DFT results

a free-standing (-111) film of 6 cation layers cut from monoclinic (P21/c) ZrO2, with 2 H2O taken up on each face, doped with 2 Y for Zr and 1 O vacancy per 44 Å² cell, dopants in the second cation layer by LDA on r²SCAN+rVV10 geometries (remark: not checked against measurements; sensitive to the arrangement of H) -> change on doping in the vacuum-level step (face near the dopants minus far face) -0.39 eV
unsupported (001) nanosheet comprising 6 cationic layers of orthorhombic Pca21-HfO2, polar axis c, 1×2 cell, with 2 × (OH⁻ added on the positive face and H⁺ added on the negative face), doped with 1 Y for Hf and 1 interstitial H per 52 Å² cell, dopants in the middle layers by r²SCAN+rVV10 (remark: not checked against measurements; includes a rearrangement of a face; sensitive to the arrangement of H; its sign can depend on which middle layer the dopants took) -> change on doping in the vacuum-level step (polarization's positive face minus polarization's negative face) -1.52 eV
a free-standing (001) film of 6 cation layers cut from polar orthorhombic (Pca21) HfO2, polar axis c, 1×2 cell, with 2 × (OH⁻ added on the positive face and H⁺ added on the negative face), doped with 1 Al for Hf and 1 F for O per 52 Å² cell, dopants in the middle layers by PBEsol on r²SCAN+rVV10 geometries (remark: not checked against measurements; includes a rearrangement of a face; sensitive to the arrangement of H; its sign can depend on which middle layer the dopants took) -> change on doping in the vacuum-level step (polarization's positive face minus polarization's negative face) -1.57 eV
a free-standing (001) film of 6 cation layers cut from polar orthorhombic (Pca21) Hf0.5Zr0.5O2, polar axis c, Hf and Zr in alternate planes, 1×2 cell, with 2 × (OH⁻ added on the positive face and H⁺ added on the negative face), doped with 1 Ba for Hf and 1 O vacancy per 53 Å² cell, dopants in the middle layers by r²SCAN on r²SCAN+rVV10 geometries (remark: not checked against measurements; includes a rearrangement of a face; sensitive to the arrangement of H; its sign can depend on which middle layer the dopants took) -> change on doping in the vacuum-level step (polarization's positive face minus polarization's negative face) -0.41 eV
unsupported (001) nanosheet comprising 6 cationic layers of orthorhombic Pca21-HfO2, polar axis c, 1×2 cell, with 2 × (OH⁻ added on the positive face and H⁺ added on the negative face), doped with 1 Ca for Hf and 1 O vacancy per 52 Å² cell, dopants in the outermost cation layer at the polarization's negative face by r²SCAN on r²SCAN+rVV10 geometries (remark: not checked against measurements; sensitive to the arrangement of H) -> change on doping in the vacuum-level step (polarization's positive face minus polarization's negative face) -0.95 eV
unsupported (111) nanosheet comprising 6 cationic layers of orthorhombic Pca21-ZrO2, polar axis c, with 1 × (OH⁻ added on the positive face and H⁺ added on the negative face), doped with 1 Sr for Zr and 1 O vacancy per 46 Å² cell, dopants in the middle layers by r²SCAN on r²SCAN+rVV10 geometries (remark: not checked against measurements; the doped film is only metastable; sensitive to the arrangement of H; its sign can depend on which middle layer the dopants took) -> change on doping in the vacuum-level step (polarization's positive face minus polarization's negative face) 0.12 eV
unsupported (001) nanosheet comprising 6 cationic layers of orthorhombic Pca21-ZrO2, polar axis c, 1×2 cell, with 2 × (OH⁻ added on the positive face and H⁺ added on the negative face), doped with 2 Ga for Zr and 1 O vacancy per 53 Å² cell, dopants in the middle layers by LDA on r²SCAN+rVV10 geometries (remark: not checked against measurements; the doped film is only metastable; includes a rearrangement of a face; sensitive to the arrangement of H; its sign can depend on which middle layer the dopants took) -> change on doping in the vacuum-level step (polarization's positive face minus polarization's negative face) -0.80 eV
unsupported (101) nanosheet comprising 6 cationic layers of t-Hf0.5Zr0.5O2 (P42/nmc), indexed on a 3.6 × 3.6 × 5.2 Å cell, Hf and Zr in alternate planes, with 2 H2O taken up on each face, doped with 2 Y for Hf and 1 O vacancy per 45 Å² cell, dopants in the middle layers by PBEsol on r²SCAN+rVV10 geometries (remark: not checked against measurements; sensitive to the arrangement of H; its sign can depend on which middle layer the dopants took) -> change on doping in the vacuum-level step (face with the higher vacuum level before doping minus face with the lower vacuum level before doping) 0.23 eV
unsupported (101) nanosheet comprising 6 cationic layers of t-Hf0.5Zr0.5O2 (P42/nmc), indexed on a 3.6 × 3.6 × 5.2 Å cell, Hf and Zr in alternate planes, with 2 H2O taken up on each face, doped with 1 Sr for Hf and 1 O vacancy per 45 Å² cell, dopants in the second cation layer at the face with the higher vacuum level before doping by LDA on r²SCAN+rVV10 geometries (remark: not checked against measurements; includes a lasting rearrangement of the host; sensitive to the arrangement of H) -> change on doping in the vacuum-level step (face with the higher vacuum level before doping minus face with the lower vacuum level before doping) -1.37 eV
M-phase (P21/c) Hf0.5Zr0.5O2 (001) film with 6 layers of metal ions and vacuum on both sides, Hf and Zr in alternate planes, 2×1 cell, bare, doped with 1 Ta for Hf and 1 N for O per 53 Å² cell, dopants in the middle layers by r²SCAN+rVV10 (remark: not checked against measurements; its sign can depend on which middle layer the dopants took) -> change on doping in the vacuum-level step (face with the higher vacuum level before doping minus face with the lower vacuum level before doping) 0.21 eV
a free-standing (0001) film of 7 cation layers cut from wurtzite (P63mc) AlN, 2×2 cell, with 3 × (OH⁻ added on the positive face and H⁺ added on the negative face), doped with 1 Ga for Al per 33 Å² cell, dopants in the outermost cation layer at the polarization's negative face by r²SCAN on r²SCAN+rVV10 geometries (remark: not checked against measurements; sensitive to the arrangement of H) -> change on doping in the vacuum-level step (polarization's positive face minus polarization's negative face) -0.03 eV
M-phase (P21/c) Hf0.5Zr0.5O2 (-111) film with 6 layers of metal ions and vacuum on both sides, Hf and Zr in alternate planes, with 2 H2O taken up on each face, doped with 2 N for O and 1 O vacancy per 44 Å² cell, dopants in the middle layers by LDA on r²SCAN+rVV10 geometries (remark: not checked against measurements; sensitive to the arrangement of H; its sign can depend on which middle layer the dopants took) -> change on doping in the vacuum-level step (face with the higher vacuum level before doping minus face with the lower vacuum level before doping) 0.23 eV